DFT results

With PBEsol, we obtain for B4PAs2Sb in R3m a B0 of 134 GPa.
Calculations on tetragonal BaAgGa3 in I4mm, #107 with PET-OMat-S (machine-learned potential) yield a B0 of 43 GPa.
With MACE-MPA-0 (machine-learned potential), we obtain for cubic Ta3NbCo8Ga4 in Pm-3m, #221 a B0 of 227 GPa.
Calculations on rhombohedral Cd3In2O6 in R3m, #160 with PBEsol yield a B0 of 126 GPa.
With PBEsol, we obtain for orthorhombic Fe6CrMo2Mn3 in Immm, #71 a B0 of 249 GPa.
With PET-OMAD-S (machine-learned potential), we obtain for trigonal Hg2Zn2SeTe3 in P3m1, #156 a B0 of 46 GPa.
With PBEsol, we obtain for RuRh4Pt7 in P-3m1 a B0 of 295 GPa.
With PBEsol, we obtain for monoclinic Sr2CuAgZn in Cm, #8 a B0 of 37 GPa.
With SevenNet-0 (machine-learned potential), we obtain for cubic TiMnCoGe in F-43m, #216 a B0 of 163 GPa.
With PBEsol, we obtain for hexagonal Hf6VAs2 in P-62m, #189 a B0 of 136 GPa.
With PBEsol, we obtain for tetragonal YSc4 in I4/m, #87 a B0 of 51 GPa.
Calculations on hexagonal CaIr2Al9 in P6/mmm, #191 with PBEsol yield a B0 of 88 GPa.
With bond-order (force field), we obtain for monoclinic CdZn4Te5 in Cm, #8 a B0 of 51 GPa.
With HSE06, we obtain for SrCa3Au2P2 in Cm a B0 of 35 GPa.
With PBEsol, we obtain for tetragonal Mo2GeSi3 in P4mm, #99 a B0 of 208 GPa.
Calculations on monoclinic CrW5B8 in C2, #5 with MACE-MPA-0 (machine-learned potential) yield a B0 of 344 GPa.